Calculated properties

A (100)-oriented surface of TaThN3 (space group #221) was studied in r2SCAN+rVV10 (remark: perhaps lowered by a distortion), where its surface energy equals 1.18 J/m2.